Calculated properties

* W3V2Zr2 (R-3m, rhombohedral): DFT-r2SCAN volume 16.6 Å³ per atom
* Au2KCs3AsP (Pm, monoclinic): DFT-r2SCAN volume 34.6 Å³ per atom
* PtNiTe4 (P2/m): HSE06+D3(BJ) volume 22.1 Å³ per atom
* LaCa2C2 (R-3m, rhombohedral): rVV10 volume 24.4 Å³ per atom